Calculated properties

r²SCAN+U run on NaFeF3 [Cmcm] finished: largest altermagnetic splitting = 0.00 eV, mean altermagnetic splitting = 0.000 eV, lead of the best altermagnetic order over the best other = 0.0 meV per magnetic atom
DD-r²SCANH with spin-orbit coupling run on BiKO₇P₂ [P1, #1] finished: excess of the least direct gap over the band gap by DD-r2SCANH = 0.23 eV
r²SCAN+rVV10 run on K₅P₉Ru₈ [C2/m, #12] finished: density = 4.71 g/cm³, energy above competing phases = 21 meV/atom, cohesive energy = 4.77 eV/atom, states at Fermi level = 0.36 per eV per atom
r²SCAN run on Ga₁₂Gd₄Pt [Im-3m, #229] finished: density = 8.65 g/cm³, energy above competing phases = -6 meV/atom, cohesive energy = 3.94 eV/atom, states at Fermi level = 0.19 per eV per atom
r²SCAN run on Cs2FeCrS4 [C2] (remark: the magnetic order is undecided) finished: largest atomic moment = 3.23 μB, magnetisation = 0.00 T
r²SCAN run on B₂CaIrPt [F222, #22] finished: net magnetic moment = 0.0 μB/atom
r²SCAN run on Cs3V2Br7 [Cmmm] finished: net magnetic moment = 0.0 μB/atom
r²SCAN+rVV10 run on ClIPb [Pnma, #62] finished: formation energy = -1.1 eV/atom
r²SCAN run on CuLaP [P6₃/mmc, #194] finished: volume = 20 Å³/atom
r²SCAN+U run on Co₃F₁₂Pd [P-1, #2] finished: formation energy = -2.0 eV/atom
HSE06 run on NaBaYWO6 [F-43m] finished: theoretical band gap = 4.0 eV
r²SCAN run on Zr5HgSb3 [P63/mcm] finished: volume = 22 Å³/atom
r²SCAN run on LaFe2Si2 [I4/mmm], no spin finished: bulk modulus = 115 GPa
r²SCAN run on CrS [P4₂/mmc, #131] finished: largest atomic moment = 3.31 μB, magnetisation = 0.00 T, lead of parallel spins over the best other order = -28 meV per magnetic atom; vs measured: CrS (C2/c): ordered moment = 3.4 μB (for Cr, 77 K)
r²SCAN run on CrF₂O₂Sc [I4₁md, #109] finished: largest altermagnetic splitting = 0.33 eV, mean altermagnetic splitting = 0.067 eV, lead of the best altermagnetic order over the best other = 12.5 meV per magnetic atom
HSE06 run on As₂GeTe₄ [C2/m, #12] finished: theoretical band gap = 0.0 eV
PBE run on B₆N₄Sc₂Ti₅ [R-3m, #166] finished: net magnetic moment = 0.0 μB/atom
r²SCAN run on CrSi2 [Cccm], no spin finished: shear modulus = 183 GPa, Young's modulus = 428 GPa; vs measured: CrSi2 (P6222): shear modulus = 147 GPa, Young's modulus = 347 GPa
r²SCAN run on Ca₇La [Im-3m, #229] finished: formation energy = 0.1 eV/atom
PBE run on Zr2Ti7O9 [P-62m] finished: volume = 11 Å³/atom
r²SCAN+U run on Yb2InTaO6 [R3] finished: net magnetic moment = 0.0 μB/atom
r²SCAN+U run on NbMo2O8 [Cm] finished: density = 4.48 g/cm³, energy above competing phases = 27 meV/atom
r²SCAN run on CuF₆LiSn [R3, #146] finished: net magnetic moment = 0.0 μB/atom
r²SCAN run on Br₂OSi [P-4, #81] finished: density = 2.58 g/cm³, energy above competing phases = 37 meV/atom, cohesive energy = 4.21 eV/atom